DFT results

We ran r2SCAN+rVV10 on a surface Mo atom (bonded to 10 Mo, and to I of the adsorbate; level with the adsorbate-free surface's top heavy atom; one of 6 alike) beside reacted SiH2I2 (split into Si (on Mo), 2 × H (on Mo) and 2 × I (on Mo)) on pristine molybdenum (110) substrate (coverage 0.89 × 10¹⁴ cm⁻²) (remark: other products may be lower) and found that its min. Mo-Mo bond distance is 2.64 Å, its largest bonded Mo–Mo distance is 3.15 Å and its d(Mo–I_ads) is 2.83 Å.